{"formula": "BaSb2Xe5F22", "sg": "Fmmm, no. 69", "xc": "r2SCAN", "cell volume per atom [Å³/atom]": 19.3}
{"formula": "KInBr3", "sg": "R-3", "xc": "optB86b-vdW", "heat of formation [eV/atom]": -1.14}
{"formula": "Li2(NH2)Br", "sg": "Cmm2, no. 35", "xc": "HSE06+D3", "net spin moment [μB per atom]": 0.00}
{"formula": "NaAlF4", "sg": "C2", "xc": "PBEsol, of the electrons alone, at long wavelengths", "index of refraction (n)": 1.333, "birefringence magnitude": 0.014}
{"formula": "Sr6Si2NH", "sg": "C2/m, no. 12", "xc": "r²SCAN, averaged at 300 K", "⟨mh*⟩ [mₑ]": 0.41}
{"formula": "Ca2Pt2In", "sg": "C2/c", "xc": "r2SCAN", "heat of formation [eV/atom]": -0.99}
{"formula": "LiNi2FeO4", "sg": "Cmmm", "xc": "r²SCAN+U", "net spin moment [μB per atom]": 0.62}
{"formula": "Li2MgB2", "sg": "P-6m2, no. 187", "xc": "r2SCAN", "calculated density [g/cc]": 1.46, "energy relative to competing phases [meV atom⁻¹]": 50, "cohesive energy per atom [eV/atom]": 3.58, "D(EF) [per eV per atom]": 0.21}
{"formula": "FeGaN2", "sg": "I-42d, no. 122", "xc": "r2SCAN", "electron effective mass m* [mₑ]": 3.29}
{"formula": "Ba2Bi3", "sg": "Immm, no. 71", "xc": "r²SCAN+rVV10", "net spin moment [μB per atom]": 0.00}
{"formula": "RbScO2", "sg": "P63/mmc", "xc": "HSE06", "heat of formation [eV/atom]": -2.77}
{"formula": "Ti2Sb", "sg": "I4/mmm, no. 139", "xc": "r2SCAN", "net transport spin polarization along the majority-spin direction [%]": 0.0, "minimum plasma frequency over all directions [eV]": 2.07, "largest plasma energy ħω_p along any direction [eV]": 2.07, "ρ × λ [10⁻¹⁶ Ω m²]": 27.0, "ρλ figure of merit along the optimum axis [10⁻¹⁶ Ω m²]": 26.1, "resistivity scaling figure of merit ρ0 × λ (worst axis) [10⁻¹⁶ Ω m²]": 27.4}
{"formula": "YPd2Cd3", "sg": "P6/mmm", "xc": "PBE", "net spin moment [μB per atom]": 0.00}
{"formula": "HgTl3", "sg": "Pm-3m, no. 221", "xc": "r2SCAN", "net spin moment [μB per atom]": 0.00}
{"formula": "HgZn3O4", "sg": "I-4m2, no. 119", "xc": "r²SCAN+rVV10", "cell volume per atom [Å³/atom]": 13.8}
{"formula": "ZrICl4", "sg": "C2, no. 5", "xc": "optB86b-vdW", "calculated density [g/cc]": 3.04}
{"formula": "PdPtGe2Se2", "sg": "P21, no. 4", "xc": "HSE06", "computed smallest direct band-gap energy Eg,dir [eV]": 1.05}
{"formula": "wurtzite ZnO", "sg": "P63mc", "xc": "r2SCAN", "calculated density [g/cc]": 5.72, "energy relative to competing phases [meV atom⁻¹]": -971, "cohesive energy per atom [eV/atom]": 3.79, "lab value": "density 5.6 g/cm³ (pigment), cohesive energy 173.8 kcal/mol"}
{"formula": "Hf3TiSn2B4", "sg": "P3m1, no. 156", "xc": "PBEsol", "heat of formation [eV/atom]": -0.83}
{"formula": "germanium diiodide", "sg": "P63/mmc, no. 194", "xc": "r²SCAN+D4", "heat of formation [eV/atom]": -0.18, "lab value": "GeI2 (P-3m1): formation enthalpy -88.002 kJ/mol (298 K)"}
{"formula": "KZn(SO4)F", "sg": "P4/n, no. 85", "xc": "r2SCAN", "heat of formation [eV/atom]": -1.93}
{"formula": "KSrAu2Sb2", "sg": "P-3m1, no. 164", "xc": "r²SCAN+rVV10", "calculated density [g/cc]": 7.11, "energy relative to competing phases [meV atom⁻¹]": 2, "cohesive energy per atom [eV/atom]": 3.41, "D(EF) [per eV per atom]": 0.21}
{"formula": "RbK(IO3)2", "sg": "R3m, no. 160", "xc": "r2SCAN", "maximum phonon frequency ω_max at the Gamma point (no NAC) [cm^-1]": 794}
{"formula": "LaCCl", "sg": "C2/m", "xc": "r2SCAN", "net spin moment [μB per atom]": 0.00}
{"formula": "NbSe2IBr", "sg": "Cm", "xc": "r²SCAN+rVV10", "heat of formation [eV/atom]": -0.78}
{"formula": "cubic rubidium hexafluorotitanate", "sg": "Fm-3m, no. 225", "xc": "r²SCAN+rVV10", "heat of formation [eV/atom]": -3.56}
{"formula": "Nb4CoBe", "sg": "P4/mcc, no. 124", "xc": "linear response in r²SCAN", "electron-phonon coupling parameter λel-ph": 1.00}
{"formula": "Sr3W2O9", "sg": "C2/c, no. 15", "xc": "r2SCAN", "calculated density [g/cc]": 7.11, "energy relative to competing phases [meV atom⁻¹]": 17, "cohesive energy per atom [eV/atom]": 6.26}
{"formula": "SrSbF5", "sg": "Pbcm, no. 57", "xc": "r²SCAN+rVV10 with independent particles and HSE06's gap, at 589 nm", "birefringence Δn at 589 nm for a photon energy below the direct gap": 0.049, "refractive index n at 589 nm (below the direct band gap)": 1.64}
{"formula": "PdPt2S6", "sg": "P3m1, no. 156", "xc": "r²SCAN+rVV10", "heat of formation [eV/atom]": -0.38}
{"formula": "C40 HfSn2", "xc": "r2SCAN", "cell volume per atom [Å³/atom]": 22.3}
{"formula": "Ca2MgCd", "sg": "P4/mmm", "xc": "PBEsol", "room-temperature resistivity [μΩ-cm]": 12.6}